DFT results

Formula & Symmetry & Functional & Colour CIELAB (L*) & Colour CIELAB (a*) & Colour CIELAB (b*) & Colour CIELAB (C*) \\
\hline
Mg$_{4}$Ag & I4/m, #87 & r²SCAN & 95 & 0.00 & -1 & 1 \\
Y$_{2}$Pd$_{2}$Bi & P4/mbm, #127 & r²SCAN & 77 & 0.00 & -1 & 1 \\
TiPd$_{9}$Te$_{2}$ & P4/mmm, #123 & r²SCAN & 82 & 1 & 5 & 5 \\
Ca$_{6}$In$_{2}$NF & Fm$\bar{3}$m, #225 & r²SCAN & 61 & 4 & -14 & 15 \\
BaAl$_{5}$ & P6/mmm, #191 & r²SCAN & 85 & -1 & -5 & 5 \\
Ba2Pt2In3 & C2/m & r²SCAN & 78 & 0.00 & 7 & 7 \\
beta-Nb2N & P-31m & r²SCAN & 79 & 1 & 2 & 2 \\
CoIr$_{2}$Zn & R3m, #160 & r²SCAN & 84 & -1 & 2 & 2 \\
Pd$_{5}$Au$_{2}$Bi & I4/mmm, #139 & r²SCAN & 83 & 0.00 & 5 & 5 \\
CaPtAu$_{2}$Ga$_{4}$ & R$\bar{3}$m, #166 & r²SCAN & 88 & -1 & 3 & 3 \\
Sc$_{4}$MgPdZn$_{2}$ & R$\bar{3}$m, #166 & r²SCAN & 77 & -3 & 4 & 5 \\
La$_{2}$GeTe & Pmmn, #59 & r²SCAN+rVV10 & 65 & 0.00 & -1 & 1 \\
MgPd$_{4}$Sb$_{2}$ & P4/mmm, #123 & r²SCAN & 63 & 25 & 4 & 25 \\
Y$_{3}$Ni$_{3}$Ge & C2/m, #12 & r²SCAN & 79 & 1 & 6 & 6 \\
SrCu2P4 & Fddd & r²SCAN & 71 & -3 & 0.00 & 3 \\
Pd$_{5}$CdAs & P4/mmm, #123 & r²SCAN & 82 & -1 & 2 & 3 \\